According to HSE, chalcopyrite AgInSe2 (I-42d) has a calculated min. direct gap of 0.927 eV. Experiment gives it a band gap of 1.24 eV (chalcopyrite).